DFT results

## wolframite indium orthotantalate [P2/c, #13], (001) in-plane biaxial strain of -1%
TASK results
calculated direct band gap: 5.189 eV

## C4H16Cl6N2Pt [Immm, #71], uniaxial strain ∥ [100]: -1.6%
HSE06+D3(BJ) results
calculated direct band gap: 3.547 eV

## cadmium metagermanate [R-3c, #167], under 20 GPa
DFT-LDA results
calculated direct band gap: 1.931 eV

## NaSrTiBiO6 [F-43m, #216]
HSE06 hybrid DFT results
calculated direct band gap: 2.632 eV

## Ca2SiTe4 [P21/m, #11]
vdW-DF-C09 results
calculated direct band gap: 0.621 eV

## hexagonal tungsten silicide [P6222, #180]
M06-2X results
calculated direct band gap: 3.320 eV
median optical transition energy: 6.561 eV

## ZnCdHg3S2Te3 [Pm, #6]
r2SCANh results
calculated direct band gap: 0.220 eV

## LiAg2PCl6 [R3, #146]
EV93 results
calculated direct band gap: 3.141 eV

## Li4SiGeS6 [Cm]
RS-DDH results
calculated direct band gap: 2.908 eV

## marcasite iron disulphide [Pnnm, #58], uniaxial strain ∥ [010]: -1.2%
HSE06 hybrid DFT results
calculated direct band gap: 2.795 eV

## CS2 [Pbcn]
DD-RSH-CAM results
calculated direct band gap: 5.296 eV

## InGa4AlP6 [Pmm2], +2% uniaxial strain along [001]
B3PW91 results
calculated direct band gap: 2.729 eV

## tungstic oxide [P4/nmm, #129], [001], [100] shear strain component = +1.5%
AM05 results
calculated direct band gap: 0.412 eV
experimental value: unstrained WO3 (P21/c): smallest direct gap 3.5 eV (direct optical gap, photoelectrochemical)